Calculated properties

DFT (r2SCAN) run on the δ-Ni2Si(010) / 4 atomic planes of hcp Ru(0001) / δ-Ni2Si(010) junction, listed from the bottom up, matched at 2:11:2 surface cells, strained by up to 2.3%, each crystal's close-packed rows turned from the last one's by 1° then 1° (remark: this method missed its lab check; an idealized interface) finished: work of adhesion (between the Ru and the upper Ni2Si) = 4.26 J/m²